First-principles data

With HSE06-D3//r²SCAN+rVV10, we obtain for MeOH adsorbed on bare monoclinic HfO2(001) (coverage 0.95 per nm², reacted: split into CH3O (on Hf) and H (on O), 1 O-H bond opened) (remark: the surface is metastable, as it has a lower form; other products may be lower) an adsorption energy of the reacted state relative to the gas-phase molecule (negative if exothermic) of -2.85 eV. Calculations on SiH3(NEt2) adsorbed on bare Si(100), with buckled dimers (p(2×2)) (coverage 0.85 per nm², reacted: split into SiH3 (on Si) and C4H10N (on Si), 1 Si-N bond opened) with HSE06-D3//r²SCAN+rVV10 (remark: the same calculation in r2SCAN+rVV10 missed its lab check; other products may be lower) yield an adsorption energy of the reacted state relative to the gas-phase molecule (negative if exothermic) of -2.80 eV. With r²SCAN+rVV10, we obtain for Si2H6/Ru(0001), clean surface (coverage 0.99 per nm², reacted: split into Si2H2 (on Ru) and 4 × H (on Ru), 4 Si-H bonds opened) (remark: this method missed its lab check) an adsorption energy of the reacted state relative to the gas-phase molecule (negative if exothermic) of -6.17 eV. With rev-vdW-DF2, we obtain for SiH2(NMe2)2 adsorbed on bare Ir(111) (coverage 0.98 per nm², reacted: split into SiC4H12N2 (on Ir) and 2 × H (on Ir), 2 Si-H bonds opened) (remark: the same calculation in r2SCAN+rVV10 missed its lab check; other products may be lower) an adsorption energy of the reacted state relative to the gas-phase molecule (negative if exothermic) of -3.71 eV.